First-principles data

[DFT-PBEsol] GaPd in No. 221: mean density of states in a window of roughly ±0.2 eV centred on EF = 0.329 states/eV per atom, average electron speed at the Fermi level = 8.905 10⁵ m/s
[DFT-r2SCAN] PbW2Ta in No. 40: E_f = 0.6 eV atom⁻¹
[non-SCC DFTB+LJ (tight binding)] C24H16 in No. 4, at a pressure of 4 GPa: electron effective mass = 8.02 mₑ
[HSE12s] Pb3Pt2 in No. 164 (remark: without LO-TO splitting): highest Γ-point phonon frequency = 120 1/cm
[GAM] Hg3SSe2 in No. 156, under uniaxial strain of +2% in the [0001] direction: total energy per atom referenced to zero strain = 1.846 meV/atom, tension-positive uniaxial stress = 1.034 GPa
[AM05] lanthanum diselenide in No. 129: mean density of states in a window of roughly ±0.2 eV centred on EF = 0.177 states/eV per atom
[HSE06+D3(BJ)] LiO2Cl in No. 138: theoretical lowest direct bandgap = 4.305 eV
[DFT-PBEsol] RhCe2Ge in No. 11: E_f = -0.7 eV atom⁻¹
[DFT-PBEsol] MgZn2SSe2 in P3m1: E_f = -0.7 eV atom⁻¹
[PBEsol+DMFT] Ir2CoCr13 in No. 123: maximum dynamically screened moment of a d shell in the paramagnetic state = 1.112 Bohr magnetons, maximum equal-time d-shell moment = 2.044 Bohr magnetons
[DFT-r2SCAN] V2U in No. 227, under uniaxial strain of +1.5% in the [001] direction: density = 11.71 g/cm^3, mean nearest-neighbor separation = 2.706 Å, smallest first-neighbour distance of uranium = 3.003 Å, largest U–ligand distance in the first coordination shell = 3.152 Å, average strain perpendicular to the loading direction = -0.465 %
[MGGAC] Zr3HfSTe7 in No. 156, at a pressure of 3 GPa: mean density of states in a window of roughly ±0.4 eV centred on EF = 0.234 states/eV per atom